First-principles data

Compound	System	Method	Remark	Result
Ru(0001) surface with a 1/4 ML p(2×2) oxygen adlayer in hcp hollow sites	Cl atom (bonded to Si) of intact adsorbed SiMe2Cl2, θ = 0.99 nm⁻²	r2SCAN ΔSCF on r2SCAN+rVV10 geometries	not checked against measurements; at best metastable, as a reacted form is lower	initial-state part of the Cl 2p3/2 shift (relative to Cl bonded to Si in gaseous SiMe2Cl2, after adding the adsorbate-free surface's work function) 0.82 eV
amorphous Al$_2$O$_3$ with 7.2 OH groups/nm²	Cl atom (bonded to 3 F) of intact adsorbed ClF3, θ = 0.90 nm⁻²	r2SCAN ΔSCF on r2SCAN+rVV10 geometries	not checked against measurements; one small patch, and a learned potential made the glass; the surface is metastable, as it has a lower form; at best metastable, as a reacted form is lower; functionals disagree widely	Cl 2p3/2 CLS in the initial-state approximation, relative to Cl bonded to 3 F in an isolated ClF$_3$ molecule -0.87 eV
clean Ge(100)-p(2×2) with buckled dimers	Cl atom (bonded to Mo) of intact adsorbed MoO2Cl2, θ = 0.78 nm⁻²	r2SCAN ΔSCF on r2SCAN+rVV10 geometries	not checked against measurements	initial-state term of ΔE$_B$(Cl 2p3/2) relative to Cl attached to Mo in MoO$_2$Cl$_2$ gas -1.09 eV
pristine RuAl(110)	Cl atom (bonded to W, and to Ru of the surface; one of 4 alike) of intact adsorbed WCl5, θ = 1.00 nm⁻²	r2SCAN ΔSCF on r2SCAN+rVV10 geometries	not checked against measurements; at best metastable, as a reacted form is lower	initial-state contribution to the Cl 2p3/2 core-level shift relative to Cl bonded to H in gas-phase HCl, with the work function of the adsorbate-free surface added 0.15 eV
Si(110), with one H on each top Si atom	Cl atom (in ClMoO2; bonded to Mo) of the adsorbed product of the step Si-H* + MoO2Cl2 → Si-MoO2Cl* + HCl, coverage 0.80 per nm²	r2SCAN ΔSCF on r2SCAN+rVV10 geometries	not checked against measurements; the product may have lower forms	initial-state term of ΔE$_B$(Cl 2p3/2) relative to Cl attached to Mo in MoO$_2$Cl$_2$ gas -0.70 eV
pristine NiAl(110)	Cl atom (bonded to Mo) of intact adsorbed MoCl5, θ = 1.08 nm⁻²	r2SCAN ΔSCF on r2SCAN+rVV10 geometries	not checked against measurements; may be in another magnetic state	initial-state contribution to the Cl 2p3/2 core-level shift relative to Cl bonded to H in gas-phase HCl, with the work function of the adsorbate-free surface added -1.53 eV
β-Si3N4(0001) with 6.0 NH2 and 6.0 NH per nm²	Cl atom (bonded to 3 F, and to N of the surface) of intact adsorbed ClF3, coverage 0.67 per nm²	r2SCAN ΔSCF on r2SCAN+rVV10 geometries	not checked against measurements; at best metastable, as a reacted form is lower	Cl 2p3/2 CLS in the initial-state approximation, relative to Cl bonded to 3 F in an isolated ClF$_3$ molecule -2.98 eV
clean (010)-oriented NiSi surface (Pnma convention, b shorter than a and c)	Cl atom (bonded to W) of intact adsorbed WOCl4, θ = 0.89 nm⁻²	r2SCAN ΔSCF on r2SCAN+rVV10 geometries	not checked against measurements; the thin slab distorts; the surface is metastable, as it has a lower form; at best metastable, as a reacted form is lower	initial-state contribution to the Cl 2p3/2 core-level shift relative to Cl bonded to W in gas-phase WOCl$_4$, with the work function of the adsorbate-free surface added -1.37 eV
pristine TiN(100)	Cl atom (bonded to Al, and to Ti of the surface) of intact adsorbed AlMe2Cl, θ = 0.86 nm⁻²	r2SCAN ΔSCF on r2SCAN+rVV10 geometries	not checked against measurements	initial-state part of the Cl 2p3/2 shift (relative to Cl bonded to Al in gaseous AlMe2Cl, after adding the adsorbate-free surface's work function) -0.43 eV
clean Cu(111)	Cl atom (bonded to Si, and to Cu of the surface) of intact adsorbed SiMe3Cl, θ = 1.14 nm⁻²	r2SCAN ΔSCF on r2SCAN+rVV10 geometries	not checked against measurements	initial-state part of the Cl 2p3/2 shift (relative to Cl bonded to Si in gaseous SiMe3Cl, after adding the adsorbate-free surface's work function) 1.47 eV
OH-terminated α-cristobalite SiO$_2$(101) bearing 4.9 single Si–OH groups per square nanometer	Cl atom (in Cl4W; bonded to W; Cl-W 2.25 Å; one of 2 alike) of the adsorbed product of the step O-H* + WCl5 → O-WCl4* + HCl, θ = 0.61 nm⁻²	r2SCAN ΔSCF on r2SCAN+rVV10 geometries	not checked against measurements; the product may have lower forms	initial-state term of ΔE$_B$(Cl 2p3/2) relative to Cl attached to H in HCl gas 0.67 eV
clean CoSi$_2$(111) surface with Si–Co–Si trilayer termination	Cl atom (bonded to Ta; Cl-Ta 2.36 Å) of intact adsorbed TaCl5, θ = 0.91 nm⁻²	r2SCAN ΔSCF on r2SCAN+rVV10 geometries	not checked against measurements; at best metastable, as a reacted form is lower	initial-state part of the Cl 2p3/2 shift (relative to Cl bonded to Ta in gaseous TaCl5, 2.27 Å from its heavy neighbour, after adding the adsorbate-free surface's work function) -1.18 eV